In2IrBa (Cmcm, No. 63), (001) surface, In termination above BaIr
functional: r2SCAN
isotropic surface stress f (tensile positive): 0.6 N/m